First-principles data

DFT (r2SCAN) gives tungsten atom replacing nickel at the Σ3 [11̄0](111) symmetric tilt grain boundary in NiAl of CsCl type (replacing nickel 1.2 Å from the grain-boundary plane, one solute atom for every 0.57 nm²) (remark: not checked against measurements) an E_seg relative to a substitutional site in bulk NiAl (negative if bound) of 0.28 eV.
DFT (r2SCAN) gives Cl substituting for Ni at the coincidence interface of NiAl(110) with bcc Ta(110) (substituting on the most open Ni site, one solute atom per 0.70 nm², matched at 2:3 surface cells, rotated by 0°, Ta strained by 0.1% and 0.1%) (remark: not checked against measurements; an idealized interface, with no sites tried inside the Ta; the solute relaxes over 1 Å off that site) an E_seg relative to a substitutional site in bulk NiAl (negative if bound) of -1.71 eV.